## Ga6PSb4As (C2)
HSE06 hybrid DFT results
energy of mixing ΔE_mix (reference states: Ga6PAs5 and Ga6PSb5, both in space group C2): 8.733 meV atom⁻¹

## SrAuAs (P63/mmc), (11-20) surface, 8.9 Å film
TM results
calculated Eg: 0.48 eV

## CrW3 (Fm-3m)
rMS-RPBEl results
density of states within about 0.4 eV of the Fermi energy: 0.543 states/eV per atom

## CrLi2NaO4 (I-42m), point defect Ca_Na, site fraction 1/4
DFT (PBEsol) results
density of states within about 0.4 eV of the Fermi energy: 0.318 states/eV per atom
spin polarization ratio near the Fermi energy: 99.85 %
total magnetization of the cell: 5 μ_B
largest single-site spin moment (m_max): 1.021 μ_B

## L12 Pt3Sn (1 1 1) surface (Pm-3m), d_slab = 6.9 Å
PET-OMat-S (machine-learned potential) results
surface energy σ: 1.11 J/m^2

## ScSi (Pnma), (001) surface, 7.9 Å film
WC results
density of states within about 0.2 eV of the Fermi energy: 0.883 states/eV per atom

## ordered Hg0.5Zn0.5S (I-42d), point defect Ga_Zn, site fraction 1/8
OFR2 results
calculated max. energy gap near EF: 0.582 eV
calculated gap between the highest occupied and lowest unoccupied levels: 0.000 eV

## chalcopyrite zinc tin arsenide (I-42d), point defect S_As, site fraction 1/16
r²SCAN+rVV10+SOC results
remark: doubtful: it includes the strain energy of another functional's geometry
energy of substitution: 0.03 eV

## Ca2Sr5 (C2/m)
r2SCAN meta-GGA results
min. internuclear distance: 4.138 Å

## ordered MgIn1.5Ga0.5O4 (R-3m), neutral point defect V_Ga, 56-site supercell
HSE06 hybrid DFT results
calculated max. energy gap near EF: 2.776 eV
calculated gap between the highest occupied and lowest unoccupied levels: 0.323 eV
total magnetization of the cell: 3 μ_B
largest single-site spin moment (m_max): 0.433 μ_B

## MgTaIr2 (P4/mmm), (110) surface, 8.5 Å film
r²SCAN+rVV10 results
remark: doubtful: it includes the strain energy of another functional's geometry
surface energy σ: 2.56 J/m^2

## TaW4Mo (P-3m1), neutral W-on-Ta antisite, 36-atom cell
r2SCAN meta-GGA results
mean radial displacement of the defect's first coordination shell (positive outward): -0.018 Å
largest host-atom relaxation distance: 0.018 Å

## Ag2Pd2Sr7 (Imm2)
HSE06 hybrid DFT results
density of states within about 0.4 eV of the Fermi energy: 0.508 states/eV per atom

## Ni5PPt6 (0 0 1) surface (Immm), d_slab = 11.5 Å
HSE06 hybrid DFT results
remark: doubtful: the run may have ended in a false, metastable or unconverged electronic or spin state
density of states within about 0.2 eV of the Fermi energy: 0.320 states/eV per atom
spin polarization ratio near the Fermi energy: -12.10 %
largest single-site spin moment (m_max): 1.435 μ_B

## B4HfN4Sn7 (Cm)
MS0 results
density of states within about 0.4 eV of the Fermi energy: 0.256 states/eV per atom

## Bi2Cs2Pd (0 1 0) surface (Cmcm), d_slab = 7.6 Å
HSE06 hybrid DFT results
calculated Eg: 0.97 eV